Simulation summary

When the 119Sn Mössbauer spectrum of YPtSn4 (Cmcm, No. 63) is calculated with r²SCAN, the average Mössbauer isomer shift (IS) referenced to CaSnO3 or SnO2 is 2.19 mm/s.